Calculated properties

formula, space group, theory, remark, energy at which direct absorption first reaches 1 per micrometre [eV], calculated absorption edge offset above E_g [eV], energy at which direct absorption first reaches 10 per micrometre [eV], optical absorption coefficient for vertical transitions at a wavelength of 589 nm [per μm], "ideal solar cell efficiency η (thickness L = 0.5 μm, direct absorption) [%]"
RbK2ScV2O8, P-3m1, r2SCAN shifted to the HSE06 gap, -, 4.84, 0.12, 5.19, 0.00, 0.0
P₄ON₆, Pc, r2SCAN shifted to the HSE06 gap, -, 6.14, 0.24, 6.41, 0.00, 0.0
C₁₂H₁₉N₃O₃, P2₁, r2SCAN+rVV10 shifted to the HSE06 gap, -, 5.44, 0.11, 5.60, 0.00, 0.0
ilmenite-type ZnGeO3, R-3, r2SCAN shifted to the HSE06 gap, -, 4.79, 0.36, 5.61, 0.00, 0.0
Cs4Pr3BiS8, R-3m, r2SCAN+rVV10 shifted to the HSE06 gap, 4f levels left out, 3.36, 0.45, 3.76, 0.00, 1.8
MgThUO₆, P3̄1c, r2SCAN shifted to the HSE06 gap, -, 4.05, 0.30, 4.68, 0.00, 0.0
TlVO2F2, P21/m, r2SCAN shifted to the HSE06 gap, -, 3.47, 0.65, 3.55, 0.00, 1.1
octalithium plumbate, R3̄, r2SCAN shifted to the HSE06 gap, -, 4.21, 0.12, 4.44, 0.00, 0.0
NaTl₄Br₅, Immm, r2SCAN+rVV10 shifted to the HSE06 gap, -, 3.06, 0.32, 3.77, 0.00, 3.5
Mg₂Ge₃O₈, C2/m, r2SCAN shifted to the HSE06 gap, -, 5.62, 0.30, 6.42, 0.00, 0.0
calcium metaborate, Cc, r2SCAN shifted to the HSE06 gap, -, 7.94, 0.20, 8.23, 0.00, 0.0
KLiInBr₃, P2₁/m, r2SCAN+rVV10 shifted to the HSE06 gap, -, 3.99, 0.22, 4.12, 0.00, 0.1
PbNiF₆, R3̄, r2SCAN+U shifted to the HSE06 gap, -, 3.55, 0.42, 4.16, 0.00, 1.3
iron(III) selenate, P2₁/c, r2SCAN+U shifted to the HSE06 gap, -, 3.92, 0.07, 4.12, 0.00, 0.1
CaPuCl₆, R3̄, r2SCAN+rVV10 shifted to the HSE06 gap, -, 2.85, 0.15, 3.79, 0.00, 4.8
CsLaCuCl₆, C2, r2SCAN+rVV10 shifted to the HSE06 gap, -, 3.10, 0.02, 4.01, 0.00, 1.3